Task: estimate the DFT (PBEsol) result for CsKNa₂S₂ (P4mm, no. 99).
Answer: elastic Debye temperature 213.3 K

Q: What does DFT (PBEsol) give for In₃Ga₄NAs₆ (Cm, no. 8)?
A: The elastic Debye temperature is 296.4 K.

Q: What does DFT (PBEsol) give for Ti2TaAl (Fm-3m)?
A: The elastic Debye temperature is 355.4 K.

Q: What does DFT (PBEsol) give for Cd₃Zn₂Te₅ (I4̄m2, no. 119)?
A: The elastic Debye temperature is 180.4 K.

Q: What does MACE-MPA-0 (machine-learned potential) give for HfPtSi (P6̄2m, no. 189)?
A: The elastic Debye temperature is 302.6 K.

Task: estimate the GFN1-xTB (tight binding) result for In₃P₂As (Cm, no. 8).
Answer: elastic Debye temperature 231.1 K

Task: estimate the DFT (PBEsol) result for CuSiP₂ (P4̄m2, no. 115).
Answer: elastic Debye temperature 430.9 K

Task: estimate the PET-OMat-S (machine-learned potential) result for GaB₃PAs₃ (Cm, no. 8).
Answer: elastic Debye temperature 550.9 K